Calculated properties

## Co(0001) with an adatom, reaction Co* + 2 Hhfac(g) → Co(hfac)2(g) + H2(g) at the added Co atom (originally bonded to 3 Co), 1.31 nm² cell
RPBE//r2SCAN+rVV10 results
remark: not checked against measurements; another spin state is close in energy
overall reaction energy per removed atom: -0.23 eV

## trigonal ditungsten carbide (P-31m, #162), vacancy-mediated migration of Na, substitutional on the W site, paired with V_W
DFT (r2SCAN) results
Bader charge of Na in the lowest-energy configuration: 0.79 e
magnetic moment of Na in the lowest-energy state: 0 μB
relaxation volume in the lowest-energy state: -3.0 Å³
nearest sodium-carbon separation in the lowest-energy state: 2.26 Å
nearest sodium-tungsten separation in the lowest-energy state: 2.79 Å

## aqueous-phase Si–N bond scission in the SiCN cluster model Si(CH3)3-NHSiH3 by HO2⁻ without O–O cleavage in the anion, adduct-free direct pathway, 1 M etchant, 3 added explicit waters
LC-ωPBE-D3(BJ)/SMD//B3LYP-D4 results
remark: this method missed its lab check; ωB97M-V's Si-N barriers are far below those from measured etch rates
effective activation Gibbs energy at 25 °C (maximum rise above the lowest preceding minimum, reactants included): 87.6 kJ mol⁻¹
log10 of the Eyring rate constant per bond (s⁻¹) at 25 °C and 1 M etchant: -2.5

## zinc blende gallium phosphide, Cr(Ga) defect, charge 0, spin 3/2, about C3v symmetry, nucleus: P with 4 Ga at 2.35 to 2.36 Å, 5.9 Å from the atom with the most spin, mean of 3 alike
PBEsol on HSE06 geometries results
remark: the isotropic part lacks core polarization; in a test radical the isotropic part was over 25% off the all-electron value
³¹P Fermi contact hyperfine constant: 10.6 MHz
anisotropic part of the ³¹P hyperfine tensor, (A∥ − a_iso)/2: 0.63 MHz

## zinc blende cadmium telluride, Sn(Cd) defect, most favourable atomic arrangement for each defect charge
hybrid DFT (HSE06) results
remark: not checked against measurements
(+/0) CTL above the VBM: 0.89 eV
pressure coefficient of ε(+1/0) − E_V: 24 meV/GPa
pressure coefficient of E_C − ε(+1/0): 62 meV/GPa
lab value: CdTe (F-43m): defect level below the conduction band 0.85 eV (for Sn, deep donor, Cd site)

## atomic boron on Nb(110), B coverage 1.6 atoms/nm², lowest-energy site
rev-vdW-DF2 results
remark: this method missed its lab check on pure metals
adsorption energy of B relative to gas-phase BH3 − 3/2 H2 (negative = exothermic): -0.83 eV

## alpha-quartz silica, Zr(Si)-S(O) associate, total magnetic moment 1 μB for q = +3 and 0 μB for q = +2, metastable configuration at q = +3
DD-r2SCAN results
remark: it has rearranged away from the named sites; an unsure charge correction; such values missed their lab check
energy released on relaxing charge state +3 from the equilibrium geometry of charge state +2 to its own: 1.25 eV
Huang–Rhys factor in charge state +3, starting from the geometry of charge state +2: 32
accepting-mode phonon energy ħΩ for charge state +3, along the +3/+2 configuration coordinate: 31 meV
energy released on relaxing charge state +2 from the equilibrium geometry of charge state +3 to its own: 1.43 eV
Huang–Rhys factor in charge state +2, starting from the geometry of charge state +3: 35
accepting-mode phonon energy ħΩ for charge state +2, along the +3/+2 configuration coordinate: 33 meV

## 4H-silicon carbide, V(Si)-Ga(Si) associate, h-site Si next to h-site Si, N↑ − N↓ equivalent to 1 μB with defect charge 0 and 2 μB with defect charge -1, not the ground-state form but a metastable one at charge -1
DD-r2SCAN results
remark: the same atoms are lower as another defect; may be a broken-symmetry spin state; the spin is unsure; the pair isn't bound at some charges
(0/-) CTL above the VBM: 0.76 eV
(0/-) CTL below the CBM: 2.74 eV